Calculated properties

r²SCAN with a full core hole gives an O atom (of a hydroxyl; neighbours Ga at 1.90 Å (which has 4 O), In at 2.29 Å (5 O); H at 0.985 Å; 0.98 Å from the defect) at interstitial H (charge +1; as a hydroxyl; nearest metals Ga at 2.4 Å, Zn at 2.5 Å, In at 2.7 Å, Ga at 2.8 Å and In at 3.1 Å) in amorphous InGaZnO4 (1 eV broadening, energy scale calibrated to ZnO's measured peak) (remark: not checked against measurements; a learned potential made the glass) an O K-edge XAS peak cross-section (1st of 2 peaks) of 0.73 Mb and a σ_abs at O K-edge peak 2 of 2 of 1.49 Mb.
LAK with a full core hole on r²SCAN geometries gives an O atom (neighbours In at 2.04 Å (which has 5 O), Zn at 2.04 Å (4 O), Zn at 2.05 Å (5 O), Zn at 2.43 Å (5 O), Zn at 2.45 Å (5 O)) in amorphous In-Zn oxide (In:Zn = 1:3) (defect-free, quenched sample 2, 1 eV broadening, energy scale calibrated to ZnO's measured peak) (remark: not checked against measurements; a learned potential made the glass) a σ_peak of the O K-edge absorption (single peak) of 0.96 Mb.
r²SCAN with half a core hole gives an O atom (neighbours In at 2.03 Å (which has 6 O), In at 2.06 Å (6 O), In at 2.09 Å (6 O)) in non-crystalline In–Ga–Zn oxide with [In]:[Ga]:[Zn] = 3:1:1 (defect-free, quenched sample 2, 1 eV broadening, energy scale calibrated to ZnO's measured peak) (remark: not checked against measurements; a learned potential made the glass) an O K-edge XAS peak cross-section (1st of 2 peaks) of 0.78 Mb and a σ_abs at O K-edge peak 2 of 2 of 1.18 Mb.
r²SCAN with a full core hole predicts that an O atom (neighbours Ga at 1.83 Å (which has 4 O), Zn at 1.95 Å (4 O), Zn at 1.95 Å (4 O)) in non-crystalline In–Ga–Zn oxide with [In]:[Ga]:[Zn] = 1:3:6 (defect-free, quenched sample 3, 1 eV broadening, energy scale calibrated to ZnO's measured peak) (remark: not checked against measurements; a learned potential made the glass) has an O K-edge XAS peak cross-section (1st of 3 peaks) of 0.99 Mb, a σ_abs at O K-edge peak 2 of 3 of 1.06 Mb and an O K-edge XANES peak cross-section (peak 3 of 3) of 0.48 Mb.
r²SCAN with half a core hole gives an O atom (neighbours Zn at 1.93 Å (which has 4 O), Zn at 1.98 Å (4 O), Zn at 2.00 Å (4 O), In at 2.11 Å (5 O); 2.29 Å from the defect) at an O vacancy (charge +2; the missing O was bonded to 1 Ga and 3 Zn; nearest metals Ga at 1.8 Å, Zn at 2.0 Å, Zn at 2.2 Å, Zn at 2.7 Å and In at 3.6 Å) in amorphous In-Ga-Zn oxide (In:Ga:Zn = 2:1:2) (1 eV broadening, energy scale calibrated to ZnO's measured peak) (remark: not checked against measurements; a learned potential made the glass) an O K-edge XAS peak cross-section (1st of 2 peaks) of 0.69 Mb and a σ_abs at O K-edge peak 2 of 2 of 1.62 Mb.
r²SCAN with a full core hole gives an O atom (neighbours Ga at 1.92 Å (which has 4 O), In at 2.07 Å (5 O), In at 2.24 Å (6 O)) in amorphous In-Ga oxide (In:Ga = 3:1) (defect-free, quenched sample 3, 1 eV broadening, energy scale calibrated to ZnO's measured peak) (remark: not checked against measurements; a learned potential made the glass) an O K-edge XAS peak cross-section (1st of 2 peaks) of 1.01 Mb and a σ_abs at O K-edge peak 2 of 2 of 0.92 Mb.
LAK with a full core hole on r²SCAN geometries predicts that an O atom (neighbours Ga at 1.84 Å (which has 4 O), Ga at 1.89 Å (6 O), Ga at 1.90 Å (5 O)) in amorphous Ga2O3 (defect-free, quenched sample 4, 1 eV broadening, energy scale calibrated to ZnO's measured peak) (remark: not checked against measurements; a learned potential made the glass) has an O K-edge XAS peak cross-section (1st of 4 peaks) of 1.18 Mb, a σ_abs at O K-edge peak 2 of 4 of 0.79 Mb, an O K-edge XANES peak cross-section (peak 3 of 4) of 0.70 Mb and a peak absorption cross section σ_peak at the oxygen K edge (4th peak out of 4) of 0.59 Mb.
r²SCAN with half a core hole gives an O atom (neighbours In at 2.11 Å (which has 6 O), In at 2.12 Å (4 O), Zn at 2.13 Å (4 O), In at 2.28 Å (3 O); 3.35 Å from the defect) at an O vacancy (charge 0; the missing O was bonded to 3 In; nearest metals In at 1.3 Å, In at 1.9 Å, In at 2.5 Å, In at 3.6 Å and In at 3.6 Å) in non-crystalline In–Ga–Zn oxide with [In]:[Ga]:[Zn] = 10:1:1 (1 eV broadening, energy scale calibrated to ZnO's measured peak) (remark: not checked against measurements; a learned potential made the glass; includes a lasting rearrangement of the glass) an O K-edge XAS peak cross-section (1st of 3 peaks) of 1.13 Mb, a σ_abs at O K-edge peak 2 of 3 of 0.90 Mb and an O K-edge XANES peak cross-section (peak 3 of 3) of 0.42 Mb.
r²SCAN with half a core hole gives an O atom (neighbours In at 2.14 Å (which has 5 O), In at 2.18 Å (5 O), In at 2.22 Å (4 O), In at 2.23 Å (5 O); 2.48 Å from the defect) at an O vacancy (charge 0; the missing O was bonded to 3 In; nearest metals In at 1.5 Å, In at 1.9 Å, In at 2.9 Å, In at 3.5 Å and In at 3.7 Å) in non-crystalline In–Ga–Zn oxide with [In]:[Ga]:[Zn] = 4:1:1 (1 eV broadening, energy scale calibrated to ZnO's measured peak) (remark: not checked against measurements; a learned potential made the glass; the structure isn't a minimum in HSE06) an O K-edge XAS peak cross-section (1st of 2 peaks) of 1.20 Mb and a σ_abs at O K-edge peak 2 of 2 of 0.95 Mb.
r²SCAN with half a core hole predicts that an O atom (neighbours Ga at 1.95 Å (which has 3 O), In at 2.23 Å (6 O), In at 2.23 Å (6 O), In at 2.37 Å (6 O); 2.6 Å from the defect) at an O vacancy (charge 0; the missing O was bonded to 1 In and 2 Ga; nearest metals Ga at 1.7 Å, Ga at 1.7 Å, In at 2.5 Å, In at 2.9 Å and Ga at 3.2 Å) in amorphous In-Ga oxide (In:Ga = 1:1) (1 eV broadening, energy scale calibrated to ZnO's measured peak) (remark: not checked against measurements; a learned potential made the glass) has an O K-edge XAS peak cross-section (1st of 2 peaks) of 1.40 Mb and a σ_abs at O K-edge peak 2 of 2 of 0.87 Mb.
r²SCAN with half a core hole predicts that an O atom (neighbours Ga at 1.85 Å (which has 4 O), Ga at 1.88 Å (3 O), Zn at 2.01 Å (5 O); 2.78 Å from the defect) at an O vacancy (charge 0; the missing O was bonded to 1 In, 1 Ga and 1 Zn; nearest metals Ga at 1.4 Å, In at 1.8 Å, Zn at 2.5 Å, In at 3.5 Å and In at 3.5 Å) in non-crystalline In–Ga–Zn oxide with [In]:[Ga]:[Zn] = 1:1:4 (1 eV broadening, energy scale calibrated to ZnO's measured peak) (remark: not checked against measurements; a learned potential made the glass) has an O K-edge XAS peak cross-section (1st of 2 peaks) of 1.50 Mb and a σ_abs at O K-edge peak 2 of 2 of 0.51 Mb.